Calculated properties

Calculations on thermal ALD of Ru on Ru(0001) from Ru3(CO)12, then chd (doses: 10 Pa for 2 s then 100 Pa for 10 s, with 5 s purges, chd: 1,3-cyclohexadiene) with a mean-field microkinetic model on rev-vdW-DF2 (worse than guessing on published processes) (remark: this model missed its lab check; the model has no sink for the precursor's carbon, so any that stays limits growth; by-products leave only because the model's crowding weakens their binding; unlimited, CVD-like growth from an endless supply of gas, with solid C favoured; not yet steady) yield a net Ru deposition per ALD cycle at 300 °C of 1.2 atoms/nm².